[SevenNet-0 (machine-learned potential)] ZnGeAs₂ (R3m): shear modulus (VRH average) = 10.16 GPa, E_Hill = 28.59 GPa, energy relative to the I4̄2d phase = 36.15 meV per atom, Hill-averaged Poisson ratio = 0.407, polycrystalline longitudinal sound velocity = 3.589 km s⁻¹, aggregate shear-wave velocity V_S = 1.421 km s⁻¹; vs measured: ZnGeAs2 (I-42d): transverse speed of sound = 2.73 km/s
[r²SCAN] LiCaSb (P4/nmm): theoretical E_g = 1.2 eV
[PBEsol] Ca₃Ag₃P₂As (P6̄): lowest zone-center optical phonon frequency (negative if imaginary) = 82.65 cm⁻¹
[LDA] nickel bromide NiBr₂ (R3̄m): net magnetization = 0.0 μ_B/atom